Simulation summary

SmBiNi₂O₆ in #146 / r2SCAN+U / occupation n_5d per Sm atom: 1.2 / occupied Sm 5d band center relative to the valence band maximum: -3.22 eV / occupation n_6s per Bi atom: 1.1 / occupied Bi 6s band center relative to the valence band maximum: -9.21 eV / occupation n_6p per Bi atom: 1.1 / occupied Bi 6p band center relative to the valence band maximum: -4.44 eV